First-principles data

When the indium gallium aluminum phosphide InGaAlP3 [Imm2] is calculated with DFT-PBEsol (remark: doubtful), the effective mass of electrons is 0.17 m_0. When HfSi2N4 [R3m] is calculated with DFT (LDA), the effective mass of electrons is 0.33 m_0. When Al3PAs2 [I-4m2] is calculated with DFT-PBEsol (remark: doubtful), the effective mass of electrons is 0.31 m_0. We ran LAK on Ca6Sb3Br2Cl [P31m] and found that its effective mass of electrons is 0.37 m_0. When Sn3Si2GeO12 [P2] (at 2.5 GPa) is calculated with DFT-r2SCAN, the effective mass of electrons is 0.40 m_0. We ran DFT-PBE on Ga5P4As [R3m] and found that its effective mass of electrons is 0.08 m_0. We ran RPBE on rhombohedral BiAlO3 [R3c] (-3% biaxial strain in the (0001) plane, other dimensions held) and found that its effective mass of electrons is 0.37 m_0. When the lanthanum scandium aluminum oxide La2ScAlO6 [P4/mmm] (at 8 GPa) is calculated with AM05, the effective mass of electrons is 0.52 m_0. When alpha-aluminum arsenate (lattice parameters set to AlPO4 values) is calculated with rSCAN, the effective mass of electrons is 0.49 m_0. We ran DFT-PBEsol on HfTiO4 (hafnium titanate) [P21/m] (lattice parameters set to HfZrO4 values) and found that its effective mass of electrons is 1.14 m_0. When Ba3HfO5 [I4/mcm] is calculated with DFT (LDA), the effective mass of electrons is 1.07 m_0. We ran DFT-PBE on Al7P2As5 [R3m] and found that its effective mass of electrons is 0.33 m_0. We ran TPSS on CuMnO2 [P-1] (+2.4% biaxial strain in the (100) plane) and found that its effective mass of electrons is 0.92 m_0. We ran r2SCAN+D3(BJ) on ZrHf2S5Se [P3m1] (under biaxial strain of +1.5% in the (0001) plane, other dimensions fixed) and found that its effective mass of electrons is 0.80 m_0. When the aluminum gallium arsenide Al2GaAs3 [I-4m2] is calculated with DFT-PBE, the effective mass of electrons is 0.08 m_0. When Nb2Na2O3S3 [R3] is calculated with DFT-PBE, the effective mass of electrons is 0.95 m_0.